First-principles data

* amorphous indium gallium zinc oxide with an atomic ratio of In:Ga:Zn = 2:1:3, O atom (bonded to 2 In, 1 Ga and 1 Zn; 3.05 Å from the defect) at interstitial H (charge -1; as a hydroxyl; nearest metals Zn at 2.4 Å, Zn at 2.5 Å, Ga at 2.5 Å, In at 2.8 Å and Ga at 3.0 Å): r2SCAN (remark: not checked against measurements; a learned potential made the glass; metals trap two of the electrons, and in HSE06 such forms are almost never as stable as charge +1; includes a lasting rearrangement of the glass; without the cell's charged background, about 0.2 eV higher per unit of positive charge; with the core hole its sign may differ) O 1s binding energy shift without final-state effects, relative to the O average in the defect-free film 0.34 eV, O 1s binding energy shift in the initial-state approximation, relative to the same atom without the defect -0.14 eV
* SiO2(101) (α-cristobalite, 4.9 single silanols/nm²), band of the Si-O stretch of O bonded to Si and Zn (mixed with the Zn-O stretch of O bonded to Si and Zn; one mode per cell) at the reacting site before the step Zn-O-H* + HfCl4 → Zn-O-HfCl3* + HCl (earlier: ZnMe2 binds at O-H and loses Me as CH4, then H2O replaces the grafted group's Me with OH, releasing CH4), 1.6 nm² cell: PBEsol (remark: not checked against measurements) infrared intensity per cell for polarization perpendicular to the surface 140 km/mol
* amorphous HfO2 with 6.7 OH per nm², surface O atom (bonded to H and Hf, and to Al of the adsorbate; level with the adsorbate-free surface's top heavy atom; one of 2 alike) beside intact adsorbed AlMeCl2, coverage 0.84 per nm²: r²SCAN+rVV10 (remark: one small patch, and a learned potential made the glass; partly dissociated, with a bond stretched by over 18%) d(O–H) 0.96 Å, d(O–Hf) 2.18 Å, O(surface)-Al(adsorbate) bond distance 1.84 Å
* bare (10-10) surface of AlN, band of the rock of CH3 bonded to N (the higher in wavenumber of 2 such; 4 modes per cell) at the reacting site after the step Hf(NMe2)4 → Hf(NMe2)3* + NMe2*, 0.9 nm² cell: HSE06-D3(BJ) (remark: the product may have lower forms) harmonic vibrational frequency (intensity-weighted average) 1277 1/cm
* am-InGaZnO4, Zn atom (bonded to 3 O and 1 H; to 4 O without the defect; 1.75 Å from the defect) at an O vacancy holding one H (charge -1; as H on metal; the missing O was bonded to 1 In, 2 Ga and 1 Zn; nearest metals Zn at 1.9 Å, Ga at 1.9 Å, In at 2.5 Å, Ga at 2.9 Å and Ga at 3.1 Å): r2SCAN (remark: not checked against measurements; a learned potential made the glass; it may ionize in a larger cell; metals trap two of the electrons, and in HSE06 such forms are almost never as stable as charge +1; includes a lasting rearrangement of the glass; without the cell's charged background, about 0.2 eV higher per unit of positive charge; with the core hole its sign may differ) Zn 1s binding energy shift without final-state effects, relative to the Zn average in the defect-free film 0.68 eV, Zn 1s binding energy shift in the initial-state approximation, relative to the same atom without the defect 0.71 eV
* monoclinic O2Zr, Ag atom occupying a Zr lattice site (Ag_Zr), charge +2, spin 1/2, about C1 symmetry, nucleus: O with 1 Ag at 2.06 Å and 3 Zr at 2.19 to 2.38 Å, 2.72 Å from the atom with the most spin: r²SCAN on HSE06 geometries (remark: a lower, rearranged state exists; in a test radical the isotropic part was over 25% off the all-electron value) ¹⁷O A_iso -5.08 MHz, A_dip(¹⁷O) (A∥ = A_iso + 2A_dip) -5.20 MHz
* ordered Hf0.5Zr0.5O2 (space group Pc), S atom occupying an O lattice site (S_O), on the O site with 2 Hf + 2 Zr neighbours at a mean 2.19 Å, net spin 0 μB at charge +6 and 1 μB at charge +5: r2SCAN (remark: it has rearranged away from the named sites; one charge is never the lowest (negative U); an unsure charge correction; a lower structure may be missing) generalized coordinate change ΔQ, charge states +6/+5 3.95 amu^½ Å, ΔR_max between charge states +6 and +5 0.42 Å
* CoCp2 adsorbed on amorphous Al2O3 with 7.2 F per nm², coverage 0.90 per nm², intact: r²SCAN+rVV10 (remark: not checked against measurements; one small patch, and a learned potential made the glass; the surface is metastable, as it has a lower form) binding energy to the surface (negative if bound) -1.31 eV
* loss of one H atom from adsorbed CH3CH2I to the Ru(0001) surface, leaving CH3CHI* and H*, at an oxygen precoverage of 9.8 atoms per nm², 1.02 nm² cell: RPBE//rev-vdW-DF2 (remark: not checked against measurements) ΔE_rxn (species adsorbed separately) 1.07 eV
* BeO (space group P63mc), wurtzite structure, in shear on (0001) along [1-100], other stresses relaxed: r2SCAN shortest interatomic distance d(Be–O) at the highest stress for pairs that were neighbours before straining 1.59 Å, maximum Be–O bond length at peak stress (bonds as defined in the unstrained crystal) 1.79 Å
* monoclinic HfO2(001) between Ti3AlC(001) electrodes, Hf atom (bonded to 5 O at 2.07 to 2.72 Å and 1 C at 2.20 Å; bonded to the added C; 2.7 Å into the monoclinic HfO2(001) from the electrode's outer plane) at C on O's site (1.5 Å outside the electrode's outer plane) in a stack: r²SCAN ΔSCF (remark: atoms' shifts narrowly missed their lab check; one small model of the interface; atoms move off their sites; the stack's own moments are left out; without the defect, a final state screened by an electron from the metal, up to 1 eV under the poorly screened one; a final state screened by an electron from the metal, up to 1 eV under the poorly screened one; the frozen core made Hf's shifts 21% too large in test molecules) change in the same atom's Hf 4f binding energy on introducing the defect -0.74 eV
* diamond-cubic Ge (space group Fd-3m), Sn-Li pair (Sn_Ge–Li_i), at the measured lattice, charge +1, C2v symmetry, local vibrational mode: the highest of 3: r2SCAN harm. freq. 378 1/cm, ω_harm (64-site cell, 1 k-point) 383 1/cm, harmonic frequency with ⁶Li replacing ⁷Li at the defect's Li site 404 1/cm